Simulation summary

compound	case	method	Ba–O(phosphoryl) bond length [Å]	shortest Ba–O(water) distance [Å]	length of the longest barium–water bond [Å]
[Ba(H2PO4)(H2O)8]+ in water	capped square antiprismatic, singlet, ligand bound by 1 phosphoryl O, protonated at phosphoryl O ×2; ligand, in any protonation state: phosphate	B3LYP-D4/C-PCM with no outer waters	2.745	2.807	2.961